First-principles data

Experiment gives unstrained AlP (sphalerite, F-43m) an electronic permittivity of 7.5 (derived from refractive index measurements). wurtzite AlP in P6_3mc (+3% strain applied along the [1-100] axis) was studied in PBE, where its lowest zone-centre optic mode frequency (negative when imaginary) equals 104.5 cm^-1 and its mean electronic dielectric constant ε∞ equals 8.225.